Computed values

Compound  Symmetry  Case  Theory  Result
Zn3S2Te  P63mc  (10-10) surface, 6.8 Å film  r2SCAN meta-GGA  ionization energy 4.82 eV
Pb2AsI  R3m  Sn substituting for As, 1 in 7  DFT (PBEsol)  density of states within about 0.4 eV of the Fermi level 0.152 states/eV per atom
B2 AlIr  No. 221  Pb substituting for Al (PbAl), x_Pb = 12.5%  DFT-LDA  density of states within about 0.4 eV of the Fermi level 0.549 states/eV per atom
ordered Mg₀.₅Zn₀.₅SiP₂  No. 82  Au substituting for Mg (AuMg), site fraction 1/5  PET-OMat-S+D3(BJ) (machine-learned potential)  substitution energy 1.45 eV
Al₃PtW₂  No. 166  -  HSE06 hybrid DFT  bulk modulus 213 GPa
CdZn3S4  P-4m2  Ga substituting for Zn (site 1 of 2), 1 in 12  r2SCAN meta-GGA  substitution energy 1.69 eV
InFe₇N₂  No. 225  -  DFT (PBEsol)  bulk modulus 97 GPa
ordered LaGa₀.₅Al₃.₅  No. 99  Y substituting for La (YLa) (next to 12 Al and 4 Ga), site fraction 1/8  SG4  density of states within about 0.4 eV of the Fermi level 0.451 states/eV per atom
CoMgO₃  No. 148  F substituting for O (FO), site fraction 1/24  r2SCANh  net spin moment of the cell 7 μB; largest spin moment on one atom 0.910 μB
InWTi₂  No. 123  -  vdW-DF3-opt1  density of states within about 0.4 eV of the Fermi level 0.668 states/eV per atom
Na2MgAlF7  Imma  neutral Na vacancy (4-fold site), 44-atom cell, from the pure elements  r2SCAN+D4  defect formation energy 7.22 eV
AlCo₂Si  No. 4  -  HSE06 hybrid DFT  net moment 0.28 μB/atom
wurtzite-derived Zn₂PN₃  -  Sb substituting for P (SbP), x_Sb = 8.33%  HSE06 hybrid DFT  lattice constant a 9.418 Å; lattice constant b 5.478 Å; lattice constant c 4.965 Å; mean distance from the doped site to its 4 nearest neighbours 1.941 Å; change in volume per atom 1.853 %
NbCrCN  No. 123  P substituting for N (PN), site fraction 1/8  r2SCAN meta-GGA  substitution energy 2.57 eV
Cu₂CaP₂  No. 129  -  SCAN  density of states within about 0.4 eV of the Fermi level 0.291 states/eV per atom
Nb₃LiO₈  No. 8  Pb substituting for Li (PbLi), site fraction 1/4  r2SCAN meta-GGA  lattice constant a 13.12 Å; lattice constant b 3.844 Å; lattice constant c 6.818 Å; mean distance from the doped site to its 4 nearest neighbours 2.390 Å; change in volume per atom 3.243 %